Computed values

Cu2NaK3As2 (space group Pm); DFT (r2SCAN); directional harmonic mean hole mass ⟨1/m_h*⟩⁻¹: 1.553 m0; maximum phonon frequency at Γ (simulation cell): 284.2 cm⁻¹; energy relative to the composition-weighted average of Na2CuAs and K2CuAs in their Cmcm forms: 16.91 meV/atom
BaSiTe3 (space group C2/m); DFT-PBEsol; directional harmonic mean hole mass ⟨1/m_h*⟩⁻¹: 0.338 m0
RhZrP (space group F-43m); DFT-PBEsol; directional harmonic mean hole mass ⟨1/m_h*⟩⁻¹: 0.387 m0; shear modulus (VRH average): 62.08 GPa; isotropic Young's modulus in the Voigt–Reuss–Hill (VRH) scheme: 166.6 GPa; stiffness matrix element C11: 237.6 GPa; stiffness matrix element C12: 144.0 GPa
BeCd2ZnTe4 (space group R3m); DFT (LDA); directional harmonic mean hole mass ⟨1/m_h*⟩⁻¹: 0.197 m0
ZnHgCd2S4 (space group Pmm2); WC (remark: doubtful); directional harmonic mean hole mass ⟨1/m_h*⟩⁻¹: 0.254 m0
GaAlInSc2N5 (space group Cm); r2SCAN+D3(BJ)-ATM; directional harmonic mean hole mass ⟨1/m_h*⟩⁻¹: 0.658 m0
Ga2S5 (space group C2/m); DFT (LDA); directional harmonic mean hole mass ⟨1/m_h*⟩⁻¹: 0.824 m0; maximum phonon frequency at Γ (simulation cell): 417.7 cm⁻¹
scandium niobate (space group I4_1/a); DFT (r2SCAN); directional harmonic mean hole mass ⟨1/m_h*⟩⁻¹: 1.855 m0; maximum phonon frequency at Γ (simulation cell): 792.3 cm⁻¹
Li3Au3H4F2 (space group Cm); TASK (remark: doubtful); directional harmonic mean hole mass ⟨1/m_h*⟩⁻¹: 0.356 m0
ordered Al0.75In0.25Se2 (space group Cm); r2SCAN+D3(BJ); directional harmonic mean hole mass ⟨1/m_h*⟩⁻¹: 0.608 m0; maximum phonon frequency at Γ (simulation cell): 368.1 cm⁻¹
RuLaNaH6 (space group F-43m); EV93; directional harmonic mean hole mass ⟨1/m_h*⟩⁻¹: 3.247 m0
AlIn5P4As2 (space group P3m1); r2SCAN+D4; directional harmonic mean hole mass ⟨1/m_h*⟩⁻¹: 0.182 m0